DFT results

* LuScO$_3$ (R$\bar{3}$): r²SCAN bulk modulus 176 GPa
* CsAu$_3$Ga$_4$ (P4/mmm): r2SCAN+rVV10 bulk modulus 28 GPa
* BaRe$_4$B$_4$ (P4$_2$/n): r²SCAN bulk modulus 231 GPa
* Zr$_3$GaB (Pm$\bar{3}$m): r²SCAN bulk modulus 121 GPa
* Na$_9$Li$_3$Fe$_6$(PO$_4$)$_8$ (R3): r2SCAN+U bulk modulus 34 GPa
* AgFe$_2$Se$_3$ (Pnma): r²SCAN bulk modulus 47 GPa
* CsRhTe2 (P63/mmc): r2SCAN+rVV10 bulk modulus 48 GPa
* HfVP (Pnma): r²SCAN bulk modulus 195 GPa